DFT results

We ran DFT (r2SCAN) on tetragonal Cu1 Mn1 Si4 V10 in I-42m (at 10 GPa) and found that its relative volume variation is -4.288 %.